Simulation summary

low-density amorphous structure of InGaZnO4 at 5.53 grams per cubic centimetre, O atom (bonded to 1 In, 1 Ga and 2 Zn; 3.33 Å from the defect) at an O vacancy holding one H (charge +1; as H on metal; the missing O was bonded to 2 In and 1 Zn; nearest metals In at 1.9 Å, In at 2.0 Å, In at 3.2 Å, Zn at 3.4 Å and In at 3.4 Å)
functional: LAK on r²SCAN geometries
remark: such values missed their lab check; a learned potential made the glass; includes a lasting rearrangement of the glass
¹⁷O quadrupolar coupling constant C_Q: 2.61 MHz